CdSiSeTe2, 2D form, +1% in-plane uniaxial strain perpendicular to the shortest lattice vector, other dimensions fixed | PBE | nearest-neighbor distance averaged over all atoms: 2.782 Å | distance between the outermost atomic planes: 6.839 Å | minimum first-shell coordination distance d_min of Cd: 2.917 Å | first-shell Cd bond distance (max.): 2.929 Å
TaWTe4, 2D form, biaxial strain ε_∥ = +2% | PBEsol | nearest-neighbor distance averaged over all atoms: 2.745 Å | distance between the outermost atomic planes: 3.735 Å | minimum first-shell coordination distance d_min of W: 2.728 Å | first-shell W bond distance (max.): 2.755 Å
AlAg [Cmmm, orthorhombic], in the IrAg lattice | PBEsol | nearest-neighbor distance averaged over all atoms: 2.703 Å | average nearest-neighbor distance at the 10-coordinate Al site: 2.735 Å
ordered Cd0.5Zn2.5As2 [P-42m, tetragonal], in the CdZn5P4 lattice | PBEsol | nearest-neighbor distance averaged over all atoms: 2.438 Å | average nearest-neighbor distance at the 6-coordinate As site: 2.477 Å
ScNbGe2 [Pmn21, orthorhombic], +1.5% biaxial strain parallel to (100), zero out-of-plane strain | PBE | nearest-neighbor distance averaged over all atoms: 2.667 Å | minimum first-shell coordination distance d_min of Sc: 2.725 Å | first-shell Sc bond distance (max.): 3.135 Å
ordered CuInS0.5Se1.5 [C2, monoclinic], +4.5% biaxial strain parallel to (100), zero out-of-plane strain | LDA | nearest-neighbor distance averaged over all atoms: 2.424 Å | minimum first-shell coordination distance d_min of Se: 2.454 Å | first-shell Se bond distance (max.): 2.664 Å
LaYAl2O6 [R32, rhombohedral], [1-100]–[0001] shear strain: +1.8% | PBE | nearest-neighbor distance averaged over all atoms: 2.002 Å | minimum first-shell coordination distance d_min of La: 2.405 Å | first-shell La bond distance (max.): 2.476 Å
ordered KTa0.5Nb0.5O3 [Pmm2, orthorhombic], [001]–[100] shear strain: +1.2% | PBE (remark: doubtful: the cells may differ in a second way, such as a distortion that only some of them made, so their differences needn't come from the stated change) | nearest-neighbor distance averaged over all atoms: 2.106 Å | minimum first-shell coordination distance d_min of Nb: 1.862 Å | first-shell Nb bond distance (max.): 2.248 Å
Ti2N2O [Cmc21, orthorhombic], -3% [001] uniaxial strain, lateral dimensions fixed | PBE | nearest-neighbor distance averaged over all atoms: 1.852 Å | minimum first-shell coordination distance d_min of N: 1.899 Å | first-shell N bond distance (max.): 1.917 Å
ordered PbGe0.5Si0.5O4 [C2/m, monoclinic], in the Sn2GeSiO8 lattice | PBE | nearest-neighbor distance averaged over all atoms: 1.855 Å | average nearest-neighbor distance at the 6-coordinate Pb site: 2.121 Å
ZrSe2, 2D form | LDA | nearest-neighbor distance averaged over all atoms: 2.651 Å | distance between the outermost atomic planes: 3.134 Å | a-axis length: 3.705 Å | average nearest-neighbor distance at the 3-coordinate Se site: 2.651 Å
YAu4Al8 [I4/mmm], on the lattice of YCu4Al8 | PBE | nearest-neighbor distance averaged over all atoms: 2.604 Å | average nearest-neighbor distance at the 10-coordinate Au site: 2.627 Å
CuScOS [R3m, rhombohedral], in the CuInOS lattice | PBEsol | nearest-neighbor distance averaged over all atoms: 2.139 Å | average nearest-neighbor distance at the 3-coordinate Sc site: 2.108 Å
Mg2ZnO3 [I4/mmm, tetragonal], +1.5% biaxial strain parallel to (001), zero out-of-plane strain | PBEsol | nearest-neighbor distance averaged over all atoms: 2.107 Å | minimum first-shell coordination distance d_min of Mg: 2.095 Å | first-shell Mg bond distance (max.): 2.151 Å
Zn4InScO7 [P63/mmc, hexagonal], in the Zn4InGaO7 lattice | PBE | nearest-neighbor distance averaged over all atoms: 1.981 Å | average nearest-neighbor distance at the 5-coordinate Sc site: 2.002 Å
TaNbP2 [Imm2], +1.5% shear strain between [010] and [001] | PBE | nearest-neighbor distance averaged over all atoms: 2.531 Å | minimum first-shell coordination distance d_min of Ta: 2.524 Å | first-shell Ta bond distance (max.): 2.550 Å
VSn3S7Se [P3m1, trigonal], +2% biaxial strain parallel to (0001), zero out-of-plane strain | rev-vdW-DF2 | nearest-neighbor distance averaged over all atoms: 2.572 Å | minimum first-shell coordination distance d_min of Sn: 2.597 Å | first-shell Sn bond distance (max.): 2.697 Å
CoCu3Al3 [Imm2, orthorhombic], +2.25% biaxial strain parallel to (100), zero out-of-plane strain | PBEsol | nearest-neighbor distance averaged over all atoms: 2.513 Å | minimum first-shell coordination distance d_min of Co: 2.437 Å | first-shell Co bond distance (max.): 2.778 Å
CuTi [Cmcm, orthorhombic], in the CuZr lattice | PBEsol | nearest-neighbor distance averaged over all atoms: 2.639 Å | average nearest-neighbor distance at the 13-coordinate Ti site: 2.982 Å
NbMoCu3Al3 [Pm, monoclinic], [100]–[010] shear strain: +1.5% | PBE | nearest-neighbor distance averaged over all atoms: 2.640 Å | minimum first-shell coordination distance d_min of Cu: 2.571 Å | first-shell Cu bond distance (max.): 2.937 Å
LaTa3O9 [C2/m, monoclinic], +2% [010] uniaxial strain, lateral dimensions fixed | PBEsol | nearest-neighbor distance averaged over all atoms: 2.013 Å | minimum first-shell coordination distance d_min of O: 1.904 Å | first-shell O bond distance (max.): 2.078 Å
CoNi3SiGe3 [Pm, monoclinic], [100]–[010] shear strain: +6.75% | PBEsol | nearest-neighbor distance averaged over all atoms: 2.284 Å | minimum first-shell coordination distance d_min of Co: 2.265 Å | first-shell Co bond distance (max.): 2.796 Å
Hf2Si3C3Sn2 [R3m, rhombohedral], in the Pb2Si3C3Sn2 lattice | LDA | nearest-neighbor distance averaged over all atoms: 2.223 Å | avg. 1NN shell distance (Hf site): 3.138 Å
TiSeTe, 2D form | PBEsol | nearest-neighbor distance averaged over all atoms: 2.597 Å | distance between the outermost atomic planes: 3.286 Å | a-axis length: 3.570 Å | average nearest-neighbor distance at the 6-coordinate Ti site: 2.641 Å
TaVS5 [Pmm2, orthorhombic], [100]–[010] shear strain: +0.75% | PBE+D3(BJ) | nearest-neighbor distance averaged over all atoms: 2.237 Å | minimum first-shell coordination distance d_min of Ta: 2.342 Å | first-shell Ta bond distance (max.): 2.395 Å
ordered Hf0.5Zr0.5O2 [C2/m, monoclinic], in the HfTiO4 lattice | PBEsol | nearest-neighbor distance averaged over all atoms: 1.986 Å | average nearest-neighbor distance at the 6-coordinate Zr site: 2.025 Å
MoS2, 2D form, uniaxial ΔL/L_0 = -1.6% along the in-plane direction orthogonal to a shortest lattice vector | PBE | nearest-neighbor distance averaged over all atoms: 2.400 Å | distance between the outermost atomic planes: 3.140 Å | minimum first-shell coordination distance d_min of Mo: 2.400 Å | first-shell Mo bond distance (max.): 2.413 Å | transverse in-plane strain ε_trans: 0.413 %
ordered MoS0.5Se1.5 [P-3m1, trigonal], +1.6% biaxial strain parallel to (0001), zero out-of-plane strain | PBE+D3(BJ) | nearest-neighbor distance averaged over all atoms: 2.498 Å | minimum first-shell coordination distance d_min of Mo: 2.426 Å | first-shell Mo bond distance (max.): 2.540 Å
ordered Sn0.125Si0.875C [P3m1, trigonal], [0001]–[1-100] shear strain: +3% | PBE | nearest-neighbor distance averaged over all atoms: 1.904 Å | minimum first-shell coordination distance d_min of C: 1.849 Å | first-shell C bond distance (max.): 2.058 Å
RhIrO4 [Cmmm, orthorhombic], +2% biaxial strain parallel to (100), zero out-of-plane strain | PBE | nearest-neighbor distance averaged over all atoms: 1.993 Å | minimum first-shell coordination distance d_min of Ir: 1.956 Å | first-shell Ir bond distance (max.): 2.031 Å
MoSTe, 2D form | PBE | nearest-neighbor distance averaged over all atoms: 2.511 Å | distance between the outermost atomic planes: 3.841 Å | a-axis length: 3.370 Å | unit cell dimension b: 17.36 Å | average nearest-neighbor distance at the 6-coordinate Mo site: 2.576 Å
AgEuHfWO6 [F-43m, cubic], in the NaEuHfWO6 lattice | PBEsol | nearest-neighbor distance averaged over all atoms: 2.126 Å | average nearest-neighbor distance at the 12-coordinate Ag site: 2.824 Å